At the PBEsol on r2SCAN+rVV10 geometries level, a free-standing (101) film of 6 cation layers cut from anatase (I41/amd) TiO2 (bare) (remark: not checked against measurements; these methods wrongly put other TiO2 phases below rutile) shows an excess energy over the rutile-type (P42/mnm) bulk crystal of 57.0 meV per cation and a ΔE_bulk of the parent crystal vs. rutile (P42/mnm) of -63.4 meV per cation.